Computed values

NaSr₂LaTe₄ (P2/m) by PBEsol -> hole mass (harmonic mean over directions) 0.457 m_e, shear modulus (Hill average) 20.06 GPa, Young's modulus (Hill average) 50.64 GPa, Poisson's ratio (Hill average) 0.262, longitudinal speed of sound in a polycrystal 3.498 km/s
Ba6SrCa2Zn3 (Cmm2) by BEEF-vdW -> theoretical band gap 0.0 eV
Cd5S3Te2 (C2) by Stillinger-Weber (force field) -> bulk modulus 52 GPa
TiNbGe₄ (F222) by r2SCAN+SOC -> volume 16 Å³ per atom
Li₆S₂Se (I4/mmm) by PBEsol (remark: without LO-TO splitting) -> top optical phonon 477 cm⁻¹
CoB (P6₃/mmc) by optB88-vdW -> density of states within about 0.2 eV of the Fermi level 0.195 states/eV per atom, mean Fermi velocity 5.361 10⁵ m/s
TiPtAl₅ (P4/mmm) by PBEsol -> elastic constant C33 186.4 GPa, elastic constant C44 58.88 GPa, Poisson's ratio (Hill average) 0.299, longitudinal speed of sound in a polycrystal 5.959 km/s, transverse speed of sound in a polycrystal 3.191 km/s, elastic Debye temperature 419.0 K
MgZnS₂ (I4̄2d), pressure: 3 GPa by PBEsol (remark: without LO-TO splitting) -> top optical phonon 377 cm⁻¹
ScInN₂ (P4/nmm), +1.5% biaxial strain in (001), no Poisson relaxation by TPSSh -> theoretical band gap 1.3 eV
Ti₂NiPd₂ (Cm) by PET-OMat-S (machine-learned potential) -> bulk modulus 154 GPa
Sr4Te2BrCl3 (Cm) by r2SCAN+rVV10 (remark: doubtful) -> mean electron mass 0.51 electron masses
Pb₅SnTe₆ (C2/m) by SCAN+rVV10 (remark: doubtful) -> mean electron mass 0.13 electron masses
Hg₂Pd₃ (C2/m), in the Hg₂Ag₃ lattice by PBEsol -> mean distance to the nearest neighbour 2.851 Å, mean distance from the Pd site to its 12 nearest neighbours 2.955 Å
Ba₃SrO₄ (Pm3̄m), shear strain of +4.5% between the [110] and [001] directions by HSE06+BSE -> refractive index at 589 nm with excitons 2.075
Ca₂AlC₄ (I4/mmm) by LDA (remark: doubtful: it includes the strain energy of another functional's geometry) -> energy of formation 1.4 eV per atom
MnC₂ (P6/mmm), in the MnB₂ lattice by optB86b-vdW+SOC -> net moment 0.0 μB per atom
AgCuAsO4 (I-4) by r2SCAN+D3(BJ) -> hole mass (harmonic mean over directions) 1.270 m_e, largest spin moment on one atom 0.655 μB
RbSnSb (R3m) by mBJ -> mean electron mass 0.11 electron masses
Sn₃S₅Se (P3m1) by HISS -> theoretical smallest direct gap 0.901 eV
Co₃Ni₂ (C2/m) by PBEsol (remark: without LO-TO splitting) -> top optical phonon 277 cm⁻¹
Rb₂K₂Ag₂AsP (Pm) by N12 -> hole mass (harmonic mean over directions) 2.416 m_e, shear modulus (Hill average) 9.96 GPa, Young's modulus (Hill average) 25.65 GPa, highest zone-centre vibration of the computed cell 292.9 cm⁻¹, energy of mixing from RbKAgP and RbKAgAs in the P21/m structure 1.148 meV/atom, Poisson's ratio (Hill average) 0.288
KNaIn₂Si₂ (P4mm) by r2SCAN+SOC -> density of states within about 0.2 eV of the Fermi level 0.165 states/eV per atom
GaBrI₂ (Cm), in the AlBrI₂ lattice by r2SCAN+D3(BJ) (remark: without LO-TO splitting) -> top optical phonon 299 cm⁻¹
Ag2Cu5Al (I4/mmm) by r2SCAN -> density of states within about 0.2 eV of the Fermi level 0.246 states/eV per atom
Ti₂WCu₆ (P6/mmm) by MS2 -> theoretical band gap 0.0 eV
Ti₂Ru₃Bi₂ (R3m) by HSE06 -> density 11.11 g/cm³, mean distance to the nearest neighbour 2.676 Å, lattice constant a 4.436 Å, lattice constant c 21.49 Å, mean distance from the Bi site to its first shell of neighbours 2.930 Å
WNi₂ (P6/mmm) by EAM (force field) -> volume 13 Å³ per atom
Hg₂ZnSTe₂ (Cm) by PBEsol -> shear modulus (Hill average) 17.76 GPa, Young's modulus (Hill average) 47.60 GPa, Poisson's ratio (Hill average) 0.340, longitudinal speed of sound in a polycrystal 3.188 km/s, transverse speed of sound in a polycrystal 1.568 km/s, elastic Debye temperature 170.8 K
HgZnSn₂Sb₄ (I4̄), shear strain of +3% between the [110] and [001] directions by r2SCAN (remark: without LO-TO splitting) -> top optical phonon 188 cm⁻¹
Na2SnGeBr6 (R3) by WC (remark: doubtful: it includes the strain energy of another functional's geometry) -> energy of formation -1.1 eV per atom
MgSrRh₄ (F4̄3m) by PET-OMAD-S (machine-learned potential) (remark: without LO-TO splitting) -> top optical phonon 278 cm⁻¹
NbMo₅Ir₂ (P4̄m2) by PBEsol -> energy of formation -0.2 eV per atom